Calculated properties

NiCa2Si (space group Amm2) | DFT-r2SCAN | calculated band gap 0.00 eV
RbAu(SO4)2 (space group P-1) | DFT-HSE06 | calculated band gap 3.45 eV